tetragonal Mg2Y (space group I41/amd); optB86b-vdW; density of states within about 0.4 eV of the Fermi level: 0.985 states/eV per atom
orthorhombic CGaTi3 (space group Cmmm), neutral native Ti interstitial (Ti_i), 30-atom cell; BEEF-vdW (remark: doubtful: the average over energy may be far from the value at the Fermi level itself, and can even change the other way); density of states within about 0.4 eV of the Fermi level: 0.712 states/eV per atom
orthorhombic Ca2GeIn2Sr (space group Cmcm), neutral missing In atom (V_In), 36-atom cell; r2SCAN+D3(BJ); density of states within about 0.4 eV of the Fermi level: 0.448 states/eV per atom
tetragonal As2BaPt2 (space group I4/mmm), P on the As site (P_As), 1 in 10; mBEEF; density of states within about 0.4 eV of the Fermi level: 0.437 states/eV per atom
tetragonal Pd3Si4Sr2Zn (space group P-4m2), As on the Si site (As_Si) (site 2 of 3), 5% As; r²SCAN; density of states within about 0.4 eV of the Fermi level: 0.384 states/eV per atom
tetragonal Al5Mo2Ni (space group P4/mmm), neutral missing Ni atom (V_Ni), 32-atom cell; DFT-LDA; density of states within about 0.4 eV of the Fermi level: 0.612 states/eV per atom; spin polarisation near the Fermi level: -8.95 %; net spin moment of the cell: 1.077 μB; largest spin moment on one atom: 0.262 μB
RuPdAs (space group F-43m), neutral Pd vacancy, 48-atom cell; MS0; density of states within about 0.4 eV of the Fermi level: 0.522 states/eV per atom
cubic Al2Fe (space group Fd-3m); HSE12s; density of states within about 0.4 eV of the Fermi level: 0.291 states/eV per atom
tetragonal GePd9Zr2 (space group P4/mmm), neutral Ge-on-Pd antisite (Ge_Pd) (site 2 of 4), 24-atom cell; HISS; density of states within about 0.4 eV of the Fermi level: 0.380 states/eV per atom
W5Mo2C7 (space group P-6m2), Zr substituting for W (site 1 of 3), 6.67% Zr; r²SCAN; density of states within about 0.4 eV of the Fermi level: 0.222 states/eV per atom
Sr2RuAlO6 (space group Fm-3m), Ba substituting for Sr, 1 in 8; GGA-PBEsol (remark: not the ground state; doubtful: the moment doesn't fit the electron count, so bands are partly filled on this k-mesh); density of states within about 0.4 eV of the Fermi level: 0.299 states/eV per atom; spin polarisation near the Fermi level: 4.87 %; net spin moment of the cell: 10.42 μB; largest spin moment on one atom: 1.602 μB
orthorhombic Cu10SrZr (space group Pmmm), neutral H interstitial defect (H_i), 24-atom cell; BEEF-vdW; density of states within about 0.4 eV of the Fermi level: 0.491 states/eV per atom
WAl5 (space group P-1), neutral W vacancy, 36-atom cell; v2-sregTM; density of states within about 0.4 eV of the Fermi level: 0.296 states/eV per atom
trigonal CGe2Si5 (space group P3m1), In on the Si site (In_Si) (site 3 of 5), 1 in 20; HSE; density of states within about 0.4 eV of the Fermi level: 0.081 states/eV per atom
LiTiAlGa (space group Pmm2); r2SCAN+SOC; density of states within about 0.4 eV of the Fermi level: 0.360 states/eV per atom
hexagonal AlC2Ta2Zr (space group P63/mmc); MS0; density of states within about 0.4 eV of the Fermi level: 0.279 states/eV per atom